Calculated properties

Task: estimate the MS-B86bl result for the Au_{Mn} defect in MnN [I4/mmm, No. 139] (1 out of 16) (remark: doubtful: it includes the strain energy of another functional's geometry).
Answer: energy of substitution 5.38 eV

Task: estimate the PBEsol+DMFT result for a neutral Ir vacancy in Ti2Fe2IrRhAl2 [P-4m2] (32-atom cell).
Answer: maximum long-time d-shell magnetic moment in the paramagnetic phase 0.365 Bohr magnetons and largest instantaneous d-shell magnetic moment 1.732 Bohr magnetons

Q: What does BEEF-vdW give for the Ti_{Sc}^× defect (site 3 of 5) in Sc12TiIn3 [P4/mmm, No. 123] (32-atom supercell, referenced to the pure elements) (remark: doubtful: it includes the strain energy of another functional's geometry)?
A: The E_form is 0.53 eV.

Q: What does SCAN give for the Ge_{In} defect in AgInTe2 [I-42d, No. 122] (25% Ge doping)?
A: The theoretical energy separation between the highest filled and lowest empty states is 0.000 eV.

Task: estimate the DFT-HSE06 result for the P_{S} defect (3-fold site) in MgTi4S8 [R-3m, No. 166] (1 out of 32).
Answer: DOS within ~0.4 eV of EF 0.317 states/eV per atom

Task: estimate the DFT-HSE06 result for the Ga_{Hg} defect in RbNaHg2Br6 [R-3, No. 148] (1 out of 8).
Answer: theoretical maximum gap around the Fermi energy 2.023 eV, net spin magnetic moment per cell 1 Bohr magnetons and largest atomic spin magnetic moment 0.397 Bohr magnetons

Task: estimate the DFT-r2SCAN result for Ta4CoRu7Al4 [P-43m, No. 215].
Answer: formation energy per atom -0.77 eV per atom

Task: estimate the PET-MAD-S 1.6+D3(BJ) (machine-learned potential) result for Zn8Te3Se5 [Cm, No. 8].
Answer: formation energy per atom -0.62 eV per atom